Simulation summary

When ZnSiSb$_2$ (I-42d, No. 122) is calculated with HSE06 hybrid DFT, the ΔE$_f$ is 0.0 eV atom⁻¹.
We ran HISS on Ba$_3$SSe$_2$ (Immm, No. 71) and found that its cell volume per atom is 35 Å³/atom.
When Ni$_7$Ge (Fm-3m, No. 225) (+1.2% (001) biaxial strain) is calculated with r2SCAN meta-GGA, the near-Fermi-level density of states (DOS, window half-width ≈ 0.2 eV) is 0.880 states/eV per atom, the spin polarisation near the Fermi level is -61.74 %, the largest local magnetic moment (spin contribution) is 0.854 μB, the ΔE vs. the undeformed cell is 2.495 meV/atom and the average of the two in-plane principal stresses (tension taken as positive) is 3.019 GPa.
We ran HSE06 hybrid DFT on Mg$_2$Zn$_2$SeTe$_3$ (P-4m2, No. 115) (+2.25% [100]/[001] shear strain) and found that its average distance from each atom to its closest neighbor is 2.651 angstrom, its minimum first-shell distance around Te is 2.650 angstrom and its maximum distance from Te to its first-shell neighbors is 2.778 angstrom.
We ran r2SCAN meta-GGA on Y$_2$Rh$_2$Sb (Immm, No. 71) and found that its room-temperature resistivity is 33 μΩ-cm.
When SbSeCl (C2/m) (+3% biaxial strain in the (100) plane) is calculated with rVV10, the ΔE vs. the undeformed cell is 6.414 meV/atom and the average of the two in-plane principal stresses (tension taken as positive) is 1.171 GPa.
We ran PET-OMat-S+D3(BJ) (machine-learned potential) on magnesium gallium selenide (R-3m, No. 166) (lattice parameters set to MgAl$_2$Se$_4$ values) and found that its lowest optical-branch frequency at the BZ center (negative for an imaginary mode) is 29.43 cm⁻¹.
We ran r2SCAN meta-GGA on Ca$_2$ZnO$_3$ (P-3m1, No. 164) and found that its lowest optical-branch frequency at the BZ center (negative for an imaginary mode) is 84.87 cm⁻¹, its direction-averaged optical dielectric constant is 3.926 and its long-wavelength refractive index n$_∞$ averaged over polarisation directions is 1.981.
When PdPtAu$_2$Cu$_2$In$_2$ (C222, No. 21) is calculated with r2SCAN meta-GGA, the near-Fermi-level density of states (DOS, window half-width ≈ 0.4 eV) is 0.327 states/eV per atom, the modulus of rigidity (Hill average) is 29.41 GPa, the E$_{Hill}$ is 82.92 GPa, the ω$_{max}$(Γ) of the simulation cell is 188.9 cm⁻¹, the ΔE$_{mix}$ vs. I-4m2 PtAuCuIn and I-4m2 PdAuCuIn is 1.709 meV/atom and the Poisson's ratio ν$_H$ in the Hill approximation is 0.410.
We ran r2SCAN meta-GGA on tetragonal MgMnNi4Au2N2 (I4/mmm, tetragonal) (under biaxial strain of -2% in the (100) plane) (remark: not the ground state) and found that its near-Fermi-level density of states (DOS, window half-width ≈ 0.2 eV) is 0.425 states/eV per atom, its spin polarisation near the Fermi level is -1.95 %, its largest local magnetic moment (spin contribution) is 3.158 μB, its ΔE vs. the undeformed cell is 8.499 meV/atom and its average of the two in-plane principal stresses (tension taken as positive) is -6.084 GPa.
We ran HSE06 hybrid DFT on CaNiC (P4$_2$/mmc, No. 131) and found that its K$_0$ is 101 GPa.
When CdZnSi$_2$Sb$_2$P$_2$ (C2, No. 5) is calculated with r2SCAN+SOC, the ΔE$_{mix}$ vs. I-4 CdZnSi$_2$P$_4$ and I-4 CdZnSi$_2$Sb$_4$ is 68.33 meV/atom.